{"formula": "Mg4ZnSe5", "sg": "I4/m", "xc": "WC", "shear modulus (VRH average) [GPa]": 44.29, "E_VRH [GPa]": 108.9, "single-crystal elastic constant C11 [GPa]": 128.4, "single-crystal elastic constant C12 [GPa]": 37.53, "single-crystal elastic constant C13 [GPa]": 34.00}
{"formula": "Zr2InN", "sg": "R-3m", "xc": "MACE-MPA-0 (machine-learned potential)", "mean atomic volume [Å3/atom]": 17.6}
{"formula": "ScAuIn5", "sg": "P4/mmm", "xc": "r2SCAN meta-GGA", "mean atomic volume [Å3/atom]": 23.4}
{"formula": "BaSrCuZn", "sg": "R3m", "xc": "HSE06 hybrid DFT", "formation energy [eV per atom]": -0.13}
{"formula": "BaSr3Co2Pd2N2", "sg": "Fmmm", "case": "+1% biaxial strain in the (010) plane, other dimensions held", "xc": "r2SCAN meta-GGA", "average DOS within approximately ±0.2 eV of the Fermi level [states/eV per atom]": 0.408, "E(ε) − E(0) [meV/atom]": 2.771, "average of the two in-plane principal stresses (tension taken as positive) [GPa]": 2.078}
{"formula": "Sr2ThLi2S5", "sg": "C2/m", "xc": "MACE-MPA-0 (machine-learned potential)", "lowest zone-center optical phonon frequency (negative if imaginary) [1/cm]": 60.67}
{"formula": "ZrOHI", "sg": "R-3m", "xc": "HSE06+D3(BJ)", "CBM effective mass [m₀]": 1.03}
{"formula": "Mg3Al", "sg": "Fmmm", "xc": "MACE-MPA-0 (machine-learned potential)", "mean atomic volume [Å3/atom]": 21.0}
{"formula": "TlNbOBr4", "sg": "C2", "case": "+1.8% shear strain between [010] and [100]", "xc": "SCAN+rVV10", "computed lowest direct bandgap [eV]": 1.641}
{"formula": "cubic spinel germanium nitride", "case": "+2% uniaxial strain along [001], other dimensions held", "xc": "Hartree-Fock", "E(ε) − E(0) [meV/atom]": 5.818, "uniaxial normal stress (compression negative) [GPa]": 9.481}
{"formula": "NaAu3ZrSe4", "sg": "P-43m", "xc": "r2SCAN0", "computed bandgap energy [eV]": 1.74}
{"formula": "Rb5Na3S4", "sg": "Pm", "xc": "HSE06 hybrid DFT", "computed bandgap energy [eV]": 2.74}